DFT results

Task: estimate the PW6B95-D3(BJ)//ωB97X-D3(BJ) result for the gas-phase reaction Hf(MeCp)2(CH3)2 + SiH3NHSiH3 → Hf(N(SiH3)2)(MeCp)2(CH3) + CH4 (second reactant: a molecular model of an imide bridge; surface modeled: silicon nitride) (remark: not checked against measurements).
Answer: singlet TS enthalpy relative to isolated reactants (T = 298 K) 38.7 kJ/mol

Q: What does r²SCAN-D4//ωB97X-D3(BJ) give for the silylation channel of the gas-phase SiH₂Cl₂ + SiH₄ reaction leading to SiH₃SiHCl₂ + H₂ (remark: not checked against measurements)?
A: The singlet TS enthalpy relative to isolated reactants (T = 298 K) is 248.1 kJ/mol.

Q: What does PW6B95-D3(BJ)//ωB97X-D3(BJ) give for the silylation channel of the gas-phase Nb(CH₃)₃Cl₂ + SiH₄ reaction leading to Nb(SiH₃)(CH₃)₂Cl₂ + CH₄ (remark: not checked against measurements)?
A: The singlet TS enthalpy relative to isolated reactants (T = 298 K) is 97.2 kJ/mol.

Task: estimate the ωB97M-V//PBE0-D3(BJ) result for the gas-phase reaction AlH(N(CH3)2)2 → AlH2(N(CH3)2) + CH3NCH2 (remark: this method missed its lab check on main-group barriers).
Answer: activation enthalpy of an individual reaction step at 298 K 178.7 kJ/mol

Q: What does ωB97M-V//PBE0-D3(BJ) give for the gas-phase reaction GaCl2(OtBu) → GaCl2(OH) + Me2C=CH2 (remark: not checked against measurements)?
A: The single-step barrier height in enthalpy at 298 K is 226.0 kJ/mol, the one-step activation free energy at 298 K and 1 bar is 220 kJ/mol, the one-step activation free energy at 500 K and 1 bar is 217 kJ/mol and the one-step activation free energy at 700 K and 1 bar is 213 kJ/mol.

Task: estimate the PBE0-D3(BJ) result for the gas-phase reaction W(NMe2)5 → WH(NMe2)4 + MeN=CH2 (remark: not checked against measurements).
Answer: single-step barrier height in enthalpy at 298 K 135.8 kJ/mol and entropy change from reactants to transition state at 298 K and 1 bar, one step 3 J/(mol K)

Q: What does PBE0-D3(BJ) give for the gas-phase reaction Hf(NMe2)3(OiPr) → Hf(NMe2)3(OH) + propene (remark: not checked against measurements)?
A: The single-step barrier height in enthalpy at 298 K is 264.4 kJ/mol and the entropy change from reactants to transition state at 298 K and 1 bar, one step is 2 J/(mol K).

Q: What does CCSD(T)//PBE0-D3(BJ) give for the gas-phase reaction NbF5 + SiH4 → NbHF4 + SiH3F (remark: not checked against measurements)?
A: The enthalpy of activation at 298 K (one step, relative to separated reactants) is 72.6 kJ/mol.

Q: What does r²SCAN-D4//PBE0-D3(BJ) give for the gas-phase reaction BCl2(NHEt) → BCl2(NH2) + C2H4 (remark: not checked against measurements)?
A: The single-step barrier height in enthalpy at 298 K is 321.7 kJ/mol.

Task: estimate the PBE0-D3(BJ)//ωB97X-D3(BJ) result for the ligand-exchange pathway from MoOF₄ + SiH₂Cl₂ to MoH(O)F₃ + SiHCl₂F in the gas phase (remark: not checked against measurements).
Answer: singlet TS enthalpy relative to isolated reactants (T = 298 K) 70.0 kJ/mol

Task: estimate the CCSD(T)//PBE0-D3(BJ) result for the gas-phase reaction SiMe3Cl + H2O → SiMe2Cl(OH) + CH4 (remark: not checked against measurements; the barrier from the reactants' complex may be much higher).
Answer: enthalpy of activation at 298 K (one step, relative to separated reactants) 191.4 kJ/mol

Task: estimate the ωB97M-V//ωB97X-D3(BJ) result for the gas-phase reaction WCl5 + Si(OH)(NH2)3 → W(OSi(NH2)3)Cl4 + HCl (second reactant: a molecular model of a silanol on nitride; surface modeled: silicon nitride) (remark: not checked against measurements; strong spin-orbit coupling is left out).
Answer: activation enthalpy at 298 K relative to the separated reactants on the doublet surface -29.0 kJ/mol

Task: estimate the PBE0-D3(BJ)//ωB97X-D3(BJ) result for the gas-phase protolysis WCl6 + HI → WCl5I + HCl (remark: the same calculation in ωB97M-V missed its lab check on activation energies).
Answer: singlet TS enthalpy relative to isolated reactants (T = 298 K) 115.5 kJ/mol

Q: What does r²SCAN-D4//PBE0-D3(BJ) give for the gas-phase reaction GeCl3(NEt2) → GeHCl3 + EtN=CHMe (remark: not checked against measurements)?
A: The single-step barrier height in enthalpy at 298 K is 249.9 kJ/mol.

Task: estimate the PBE0-D3(BJ) result for the gas-phase reaction GeMe3(tBu) → GeHMe3 + Me2C=CH2 (remark: not checked against measurements).
Answer: single-step barrier height in enthalpy at 298 K 385.3 kJ/mol and entropy change from reactants to transition state at 298 K and 1 bar, one step 14 J/(mol K)

Task: estimate the r²SCAN-D4//PBE0-D3(BJ) result for the gas-phase reaction W(O)HCl3 → WOCl2 + HCl (remark: not checked against measurements; the products need a change of spin).
Answer: single-step barrier height in enthalpy at 298 K 201.0 kJ/mol